Computed values

vulcanite copper(II) telluride, r2SCAN-optimized geometry with lattice parameters a < b < c
functional: HSE06
remark: without dispersion, so weakly bound layers or chains may lie too far apart; the lattice has imaginary phonons at 295 K in one or more functionals
ballistic-limit conductance per cross-sectional area, current crossing the (001) plane: 0.0488 ×10¹⁵ S/m²
ballistic-limit conductance per cross-sectional area, current crossing the (100) plane: 0.610 ×10¹⁵ S/m²
ballistic-limit conductance per cross-sectional area, current crossing the (010) plane: 0.443 ×10¹⁵ S/m²
ballistic-limit conductance per cross-sectional area, current crossing the (110) plane: 0.639 ×10¹⁵ S/m²
ballistic-limit conductance per cross-sectional area, current crossing the (101) plane: 0.558 ×10¹⁵ S/m²
ballistic-limit conductance per cross-sectional area, current crossing the (011) plane: 0.390 ×10¹⁵ S/m²

Pd5HgAs in P4/mmm, geometry optimized at the r²SCAN level
functional: PBEsol
ballistic-limit conductance per cross-sectional area, current crossing the (001) plane: 0.595 ×10¹⁵ S/m²
ballistic-limit conductance per cross-sectional area, current crossing the (100) plane: 0.511 ×10¹⁵ S/m²
ballistic-limit conductance per cross-sectional area, current crossing the (110) plane: 0.559 ×10¹⁵ S/m²
ballistic-limit conductance per cross-sectional area, current crossing the (101) plane: 0.544 ×10¹⁵ S/m²
ballistic-limit conductance per cross-sectional area, current crossing the (111) plane: 0.551 ×10¹⁵ S/m²

B33 TiNi in Cmcm, r2SCAN structure, axes a < c < b
functional: r²SCAN
ballistic-limit conductance per cross-sectional area, current crossing the (111) plane: 0.404 ×10¹⁵ S/m²

CaAg in Cmcm
functional: LAK
remark: not checked against measurements
ballistic-limit conductance per cross-sectional area, current crossing the (001) plane: 0.646 ×10¹⁵ S/m²
ballistic-limit conductance per cross-sectional area, current crossing the (100) plane: 0.457 ×10¹⁵ S/m²
ballistic-limit conductance per cross-sectional area, current crossing the (010) plane: 0.510 ×10¹⁵ S/m²
ballistic-limit conductance per cross-sectional area, current crossing the (110) plane: 0.480 ×10¹⁵ S/m²
ballistic-limit conductance per cross-sectional area, current crossing the (101) plane: 0.599 ×10¹⁵ S/m²
ballistic-limit conductance per cross-sectional area, current crossing the (011) plane: 0.640 ×10¹⁵ S/m²

YIrGe in Pnma, r²SCAN meta-GGA geometry, axes labelled c, a, b from longest to shortest
functional: HSE06
ballistic-limit conductance per cross-sectional area, current crossing the (111) plane: 0.210 ×10¹⁵ S/m²

B2 LuZn in Pm-3m, geometry optimized at the r²SCAN level
functional: r2SCAN+SOC
ballistic-limit conductance per cross-sectional area, current crossing the (001) plane: 0.608 ×10¹⁵ S/m²
ballistic-limit conductance per cross-sectional area, current crossing the (110) plane: 0.684 ×10¹⁵ S/m²
ballistic-limit conductance per cross-sectional area, current crossing the (111) plane: 0.695 ×10¹⁵ S/m²

MgZn2-type KNa2, geometry optimized at the r²SCAN level
functional: LAK
remark: a lower, magnetic state may exist
ballistic-limit conductance per cross-sectional area, current crossing the (0001) plane: 0.311 ×10¹⁵ S/m²
ballistic-limit conductance per cross-sectional area, current crossing the (10-10) plane: 0.312 ×10¹⁵ S/m²
ballistic-limit conductance per cross-sectional area, current crossing the (11-20) plane: 0.313 ×10¹⁵ S/m²
ballistic-limit conductance per cross-sectional area, current crossing the (10-11) plane: 0.328 ×10¹⁵ S/m²

HgTl in Pm-3m, geometry optimized at the r²SCAN level
functional: LAK
ballistic-limit conductance per cross-sectional area, current crossing the (001) plane: 0.802 ×10¹⁵ S/m²
ballistic-limit conductance per cross-sectional area, current crossing the (110) plane: 0.836 ×10¹⁵ S/m²
ballistic-limit conductance per cross-sectional area, current crossing the (111) plane: 0.837 ×10¹⁵ S/m²

Zr4CuP in P4/mcc, geometry optimized at the r²SCAN level
functional: HSE06
ballistic-limit conductance per cross-sectional area, current crossing the (001) plane: 0.483 ×10¹⁵ S/m²
ballistic-limit conductance per cross-sectional area, current crossing the (100) plane: 0.340 ×10¹⁵ S/m²
ballistic-limit conductance per cross-sectional area, current crossing the (110) plane: 0.350 ×10¹⁵ S/m²
ballistic-limit conductance per cross-sectional area, current crossing the (101) plane: 0.452 ×10¹⁵ S/m²
ballistic-limit conductance per cross-sectional area, current crossing the (111) plane: 0.436 ×10¹⁵ S/m²

HfRhSn in P-62m, geometry optimized at the r²SCAN level
functional: r²SCAN
ballistic-limit conductance per cross-sectional area, current crossing the (0001) plane: 0.494 ×10¹⁵ S/m²
ballistic-limit conductance per cross-sectional area, current crossing the (10-10) plane: 0.0670 ×10¹⁵ S/m²
ballistic-limit conductance per cross-sectional area, current crossing the (11-20) plane: 0.0659 ×10¹⁵ S/m²
ballistic-limit conductance per cross-sectional area, current crossing the (10-11) plane: 0.430 ×10¹⁵ S/m²

MgCu2-type ZrW2, geometry optimized at the r²SCAN level
functional: PBEsol
ballistic-limit conductance per cross-sectional area, current crossing the (001) plane: 0.500 ×10¹⁵ S/m²
ballistic-limit conductance per cross-sectional area, current crossing the (110) plane: 0.508 ×10¹⁵ S/m²
ballistic-limit conductance per cross-sectional area, current crossing the (111) plane: 0.502 ×10¹⁵ S/m²

Pd5InSe in P4/mmm, geometry optimized at the r²SCAN level
functional: HSE06
ballistic-limit conductance per cross-sectional area, current crossing the (001) plane: 0.291 ×10¹⁵ S/m²
ballistic-limit conductance per cross-sectional area, current crossing the (100) plane: 0.308 ×10¹⁵ S/m²
ballistic-limit conductance per cross-sectional area, current crossing the (110) plane: 0.350 ×10¹⁵ S/m²
ballistic-limit conductance per cross-sectional area, current crossing the (101) plane: 0.332 ×10¹⁵ S/m²
ballistic-limit conductance per cross-sectional area, current crossing the (111) plane: 0.360 ×10¹⁵ S/m²

Heusler Ni2TaAl
functional: LAK
remark: not checked against measurements; the lattice has imaginary phonons at 295 K in one or more functionals
ballistic-limit conductance per cross-sectional area, current crossing the (001) plane: 0.581 ×10¹⁵ S/m²
ballistic-limit conductance per cross-sectional area, current crossing the (110) plane: 0.614 ×10¹⁵ S/m²
ballistic-limit conductance per cross-sectional area, current crossing the (111) plane: 0.646 ×10¹⁵ S/m²
orientation-averaged ballistic conductance per unit area: 0.619 ×10¹⁵ S/m²

Pd13Tl9 in P-3m1, geometry optimized at the r²SCAN level
functional: HSE06
ballistic-limit conductance per cross-sectional area, current crossing the (0001) plane: 0.290 ×10¹⁵ S/m²
ballistic-limit conductance per cross-sectional area, current crossing the (10-10) plane: 0.274 ×10¹⁵ S/m²
ballistic-limit conductance per cross-sectional area, current crossing the (11-20) plane: 0.271 ×10¹⁵ S/m²
ballistic-limit conductance per cross-sectional area, current crossing the (10-11) plane: 0.288 ×10¹⁵ S/m²

InTaS2 in P63/mmc, geometry optimized at the r²SCAN level
functional: HSE06
remark: without dispersion, so weakly bound layers or chains may lie too far apart
ballistic-limit conductance per cross-sectional area, current crossing the (0001) plane: 0.210 ×10¹⁵ S/m²
ballistic-limit conductance per cross-sectional area, current crossing the (10-10) plane: 0.373 ×10¹⁵ S/m²
ballistic-limit conductance per cross-sectional area, current crossing the (11-20) plane: 0.367 ×10¹⁵ S/m²
ballistic-limit conductance per cross-sectional area, current crossing the (10-11) plane: 0.377 ×10¹⁵ S/m²

fluorite-type platinum dialuminide
functional: LAK
remark: not checked against measurements
ballistic-limit conductance per cross-sectional area, current crossing the (001) plane: 0.928 ×10¹⁵ S/m²
ballistic-limit conductance per cross-sectional area, current crossing the (110) plane: 0.899 ×10¹⁵ S/m²
ballistic-limit conductance per cross-sectional area, current crossing the (111) plane: 0.927 ×10¹⁵ S/m²
orientation-averaged ballistic conductance per unit area: 0.917 ×10¹⁵ S/m²

NbOsTe4 in Pmn21, r2SCAN-optimized geometry with lattice parameters a < b < c
functional: LAK
remark: without dispersion, so weakly bound layers or chains may lie too far apart
ballistic-limit conductance per cross-sectional area, current crossing the (001) plane: 0.0555 ×10¹⁵ S/m²
ballistic-limit conductance per cross-sectional area, current crossing the (100) plane: 0.206 ×10¹⁵ S/m²
ballistic-limit conductance per cross-sectional area, current crossing the (010) plane: 0.0903 ×10¹⁵ S/m²
ballistic-limit conductance per cross-sectional area, current crossing the (110) plane: 0.198 ×10¹⁵ S/m²
ballistic-limit conductance per cross-sectional area, current crossing the (101) plane: 0.199 ×10¹⁵ S/m²
ballistic-limit conductance per cross-sectional area, current crossing the (011) plane: 0.0819 ×10¹⁵ S/m²

antiperovskite Sc3InN in Pm-3m, r2SCAN structure
functional: HSE06
ballistic-limit conductance per cross-sectional area, current crossing the (001) plane: 0.395 ×10¹⁵ S/m²
ballistic-limit conductance per cross-sectional area, current crossing the (110) plane: 0.370 ×10¹⁵ S/m²
ballistic-limit conductance per cross-sectional area, current crossing the (111) plane: 0.370 ×10¹⁵ S/m²

NbSn2 in Fddd, r2SCAN structure, axes a < b < c
functional: PBEsol
ballistic-limit conductance per cross-sectional area, current crossing the (111) plane: 0.364 ×10¹⁵ S/m²

Chevrel-phase TlMo6S8, geometry optimized at the r²SCAN level
functional: LAK
ballistic-limit conductance per cross-sectional area, current crossing the (0001) plane: 0.187 ×10¹⁵ S/m²
ballistic-limit conductance per cross-sectional area, current crossing the (10-10) plane: 0.189 ×10¹⁵ S/m²
ballistic-limit conductance per cross-sectional area, current crossing the (11-20) plane: 0.188 ×10¹⁵ S/m²
ballistic-limit conductance per cross-sectional area, current crossing the (10-11) plane: 0.190 ×10¹⁵ S/m²

beta′-MgAg
functional: HSE06
remark: not checked against measurements
ballistic-limit conductance per cross-sectional area, current crossing the (001) plane: 0.797 ×10¹⁵ S/m²
ballistic-limit conductance per cross-sectional area, current crossing the (110) plane: 0.803 ×10¹⁵ S/m²
ballistic-limit conductance per cross-sectional area, current crossing the (111) plane: 0.855 ×10¹⁵ S/m²
orientation-averaged ballistic conductance per unit area: 0.817 ×10¹⁵ S/m²

CaCu5 in P6/mmm
functional: HSE06
remark: not checked against measurements
ballistic-limit conductance per cross-sectional area, current crossing the (0001) plane: 0.943 ×10¹⁵ S/m²
ballistic-limit conductance per cross-sectional area, current crossing the (10-10) plane: 0.648 ×10¹⁵ S/m²
ballistic-limit conductance per cross-sectional area, current crossing the (11-20) plane: 0.662 ×10¹⁵ S/m²
ballistic-limit conductance per cross-sectional area, current crossing the (10-11) plane: 0.871 ×10¹⁵ S/m²
orientation-averaged ballistic conductance per unit area: 0.779 ×10¹⁵ S/m²

Ti2Sn3 in Cmce, structure optimized with r2SCAN, axes chosen so that b > c > a
functional: LAK
ballistic-limit conductance per cross-sectional area, current crossing the (001) plane: 0.260 ×10¹⁵ S/m²
ballistic-limit conductance per cross-sectional area, current crossing the (100) plane: 0.220 ×10¹⁵ S/m²
ballistic-limit conductance per cross-sectional area, current crossing the (010) plane: 0.165 ×10¹⁵ S/m²
ballistic-limit conductance per cross-sectional area, current crossing the (110) plane: 0.216 ×10¹⁵ S/m²
ballistic-limit conductance per cross-sectional area, current crossing the (101) plane: 0.240 ×10¹⁵ S/m²
ballistic-limit conductance per cross-sectional area, current crossing the (011) plane: 0.257 ×10¹⁵ S/m²

LuRuB4 in Pbam, r2SCAN-optimized geometry with lattice parameters c < a < b
functional: PBEsol
ballistic-limit conductance per cross-sectional area, current crossing the (001) plane: 0.247 ×10¹⁵ S/m²
ballistic-limit conductance per cross-sectional area, current crossing the (100) plane: 0.293 ×10¹⁵ S/m²
ballistic-limit conductance per cross-sectional area, current crossing the (010) plane: 0.286 ×10¹⁵ S/m²
ballistic-limit conductance per cross-sectional area, current crossing the (110) plane: 0.295 ×10¹⁵ S/m²
ballistic-limit conductance per cross-sectional area, current crossing the (101) plane: 0.270 ×10¹⁵ S/m²
ballistic-limit conductance per cross-sectional area, current crossing the (011) plane: 0.255 ×10¹⁵ S/m²